Simulation summary

Task: estimate the r²SCAN on HSE06 geometries result for Ta_Al in wurtzite aluminum nitride [P6₃mc, hexagonal] (charge -1, spin 3/2, about Cs symmetry, nucleus: Al with 4 N at 1.86 to 1.95 Å, 2.93 Å from the atom with the most spin, mean of 2 alike) (remark: sensitive to the k-mesh; the isotropic part lacks core polarization).
Answer: ²⁷Al isotropic hyperfine coupling constant 2.85 MHz and ²⁷Al dipolar hyperfine coupling b (A∥ = a_iso + 2b) 2.56 MHz

Q: What does DD-PBE0 on HSE06 geometries give for Hg_Al in sapphire (alumina) (charge +1, spin 1, about C3 symmetry, nucleus: Al with 6 O at 1.83 to 2.03 Å, 2.82 Å from the atom with the most spin) (remark: the isotropic part lacks core polarization)?
A: The ²⁷Al isotropic hyperfine coupling constant is -5.79 MHz and the ²⁷Al dipolar hyperfine coupling b (A∥ = a_iso + 2b) is 0.23 MHz.